Computed values

KTe₂Tl in I4/mcm by HSE06 => computed band gap 0.61 eV
O₃PtSr in Pnma by r2SCAN+rVV10 => formation energy -1.75 eV/atom
CuO₄Re in Pnma by r²SCAN => volume 13.9 Å³/atom
N₁₃Y₁₁ in P4/mmm by r²SCAN => density 5.25 g/cm³, cohesive energy 6.23 eV/atom